First-principles data

| Compound | Space group | Functional | Incompressibility [GPa] |
|---|---|---|---|
| Sc6Ti21C26 | Fm-3m, No. 225 | DFT (r2SCAN) | 228 |
| NiCu2N | P4/mmm | DFT (r2SCAN) | 137 |
| iridium monosilicide (IrSi) | P2_13, No. 198 | DFT (r2SCAN) | 271 |
| YIrCuIn | F-43m, No. 216 | DFT (r2SCAN) | 124 |
| Na2ZrSnTe4 | P2/c, No. 13 | r2SCAN+rVV10 | 33 |
| LaPt3Se4 | Pm-3n | DFT-LDA | 121 |
| TiTa4N5 | P-62m, No. 189 | DFT (r2SCAN) | 316 |
| BaSi2S5 | R-3c, No. 167 | DFT (r2SCAN) | 33 |